Computed values

Compound  Space group  Method  Result
Ba3Rh2Sn4  C2/m, No. 12  r²SCAN  shear modulus 20.0 GPa; Young's modulus (Y) 52.2 GPa; Poisson ratio (ν) 0.30; density 6.69 g cm⁻³; B 41.2 GPa; universal anisotropy 1.7
Zr6AgSb2  P-62m  r²SCAN  electric field gradient Vzz at Ag 5.18 ×10²¹ V/m²; EFG asymmetry (Ag) 0.00; electric field gradient Vzz at Sb 3.75 ×10²¹ V/m²; EFG asymmetry (Sb) 0.00; Sb quadrupolar coupling magnitude 49.2 MHz; highest Sb NQR frequency 14.8 MHz
Ti4GaC2Sb  P-6m2, No. 187  r²SCAN  mean atomic volume 14.3 Å^3/atom
Fe5Ir7  Cmmm, No. 65  r²SCAN  net spin moment 0.18 Bohr magnetons per atom
Ca2Rh3CuSn4  P-4m2, No. 115  r²SCAN  optical dielectric constant (real part, 633 nm) -6.4; imaginary permittivity ε″ at 633 nm 9.1
Y6As3TeS2  C2/m  r²SCAN  optical dielectric constant (real part, 633 nm) 3.7; imaginary permittivity ε″ at 633 nm 1.3
Zr2Mo4Ga3C3  C2/c  r²SCAN  elastic tensor component C44 96.2 GPa; elastic tensor component C55 98.6 GPa; elastic tensor component C66 107 GPa; elastic tensor component C15 2.3 GPa; elastic tensor component C25 -3.6 GPa; elastic tensor component C35 1.7 GPa
Ni9SbAs2  P4/mmm, No. 123  r²SCAN  3d-projected local density of states at the Fermi level per eV per nickel atom 0.92; 5s-projected local density of states at the Fermi level per eV per antimony atom 0.040; 5p-projected local density of states at the Fermi level per eV per antimony atom 0.32; 4s-projected local density of states at the Fermi level per eV per arsenic atom 0.049; 4p-projected local density of states at the Fermi level per eV per arsenic atom 0.37
Ca2Pd4Ga3Sn  P-4m2  r²SCAN  number of electrons in occupied 5s states per Sn atom 1.4; normalized first moment of the occupied Sn 5s projected density of states about EF -7.73 eV; number of electrons in occupied 5p states per Sn atom 2.9; normalized first moment of the occupied Sn 5p projected density of states about EF -3.20 eV
(N2H5)(N5)  P21/c  r2SCAN+rVV10  average Bader volume per N atom 12.5 Å^3; average Bader volume per H atom 2.7 Å^3
LaPd2In  Pmma  r²SCAN  average Bader volume per La atom 22.4 Å^3; average Bader volume per Pd atom 19.9 Å^3; average Bader volume per In atom 26.4 Å^3
AgHgSI  Pmma, No. 51  r2SCAN + SOC  spin splitting of the valence band 0.00 meV; VB spin-splitting coefficient α 0.00 eV Å; spin-orbit-induced spin splitting in the conduction band 0.00 meV; CB spin-splitting coefficient α 0.00 eV Å
TiNb2Pd8  C2/m, No. 12  r²SCAN  reflectivity (450 nm) 57 %; reflectivity (550 nm) 57 %; reflectivity (633 nm) 58 %; reflectivity (650 nm) 57 %
CaIr3Si2  Imma, No. 74  r²SCAN  electric field gradient Vzz at Ca 1.75 ×10²¹ V/m²; EFG asymmetry (Ca) 0.39; Ca quadrupolar coupling magnitude 1.73 MHz; highest Ca NQR frequency 0.365 MHz; electric field gradient Vzz at Si -3.25 ×10²¹ V/m²; EFG asymmetry (Si) 0.65
AuSn  Fm-3m  r²SCAN  interband contribution to ε2 at 0.5 eV 9.4; interband contribution to ε2 at 0.75 eV 13; interband contribution to ε2 at 1 eV 18; interband contribution to ε2 at 1.25 eV 19; interband contribution to ε2 at 1.5 eV 19; interband contribution to ε2 at 2 eV 26
HfFeCo  Imma, No. 74  r²SCAN  ωp 3.68 eV; rms band velocity at the Fermi level 3.45 ×10⁵ m/s; ρλ 13.7 ×10⁻¹⁶ Ω m²; ωp,min 3.51 eV; Drude plasma energy (maximum over directions) 3.79 eV; ρλ product along the best axis 13.0 ×10⁻¹⁶ Ω m²
ordered W0.375Mo0.625  Cmmm, No. 65  r²SCAN  K0 290 GPa
LaNiIO6  P312  r2SCAN shifted to the HSE06 gap  direct absorption edge (α = 1 μm⁻¹) 4.31 eV; computed absorption onset relative to the band gap 0.37 eV; direct absorption edge (α = 10 μm⁻¹) 4.50 eV; optical absorption coefficient for vertical transitions at a wavelength of 589 nm 0.00 per μm; theoretical maximum power conversion efficiency of a 0.5 μm thick solar cell from direct absorption 0.0 %
Sc3Te4  Cmmm  r2SCAN+rVV10  K0 53 GPa
LaMoB3  P21/m  r²SCAN  ωp 3.18 eV; rms band velocity at the Fermi level 3.70 ×10⁵ m/s; ρλ 19.5 ×10⁻¹⁶ Ω m²; ωp,min 2.49 eV; Drude plasma energy (maximum over directions) 3.56 eV; ρλ product along the best axis 16.4 ×10⁻¹⁶ Ω m²
Na4Ra3Sb4  Immm, No. 71  r2SCAN+rVV10  nearest-neighbour Sb–Sb distance 2.88 angstrom; shortest Na–Sb bond length 3.16 angstrom; shortest Ra–Sb bond length 3.67 angstrom; shortest Na–Ra bond length 3.70 angstrom
Tm2Cr2C3  C2/m, No. 12  r²SCAN  total magnetic moment without the 4f contribution 0.00 μB per formula unit
MgNiCo5O12  P1, No. 1  r2SCAN+U+rVV10 shifted to the HSE06 gap  long-wavelength refractive index 2.68; ε∞ 7.20; RI at 589 nm 3.03; long-wavelength Δn 0.552; birefringence at a wavelength of 589 nm 0.739; direct absorption edge (α = 1 μm⁻¹) 2.49 eV
CoAsTe  Pbca, No. 61  r²SCAN  ⟨q_Bader⟩(Co) 0.16 e; ⟨q_Bader⟩(As) -0.12 e; ⟨q_Bader⟩(Te) -0.04 e
Fr4PtO4  I4/m  HSE  computed band gap Eg 0.00 eV
ZrSeS  Pmn21, No. 31  r2SCAN+rVV10 shifted to the HSE06 gap  long-wavelength refractive index 3.03; ε∞ 9.21; RI at 589 nm 4.05; long-wavelength Δn 0.535; birefringence at a wavelength of 589 nm 1.246; direct absorption edge (α = 1 μm⁻¹) 1.43 eV
Cr4OF11  P2  r2SCAN+U  Curie-Weiss temperature θCW 564 K
ZnNiOS  P63mc, No. 186  r²SCAN  in-plane (ab) hole effective mass 1.2 m_0; mh* along c 40 m_0
C16H18ClNO  P-1, No. 2  r2SCAN+rVV10  electric field gradient Vzz at O -18.4 ×10²¹ V/m²; EFG asymmetry (O) 0.42; O quadrupolar coupling magnitude 11.4 MHz; highest O NQR frequency 3.31 MHz; electric field gradient Vzz at N -7.95 ×10²¹ V/m²; EFG asymmetry (N) 0.11
KZnInCl4  P21/m, No. 11  r2SCAN+rVV10 shifted to the HSE06 gap  long-wavelength refractive index 1.84; ε∞ 3.40; RI at 589 nm 1.90; long-wavelength Δn 0.051; birefringence at a wavelength of 589 nm 0.058; Abbe's number 23
TiCoRh4Zn2  P4/mmm  r²SCAN  number of electrons in occupied 3d states per Zn atom 10; normalized first moment of the occupied Zn 3d projected density of states about EF -7.06 eV
Hf2RhIrBi2  Pm, No. 6  HSE  computed minimum direct band gap 0.40 eV; computed fundamental gap including spin–orbit effects 0.35 eV; computed Eg^dir (with SOC) 0.35 eV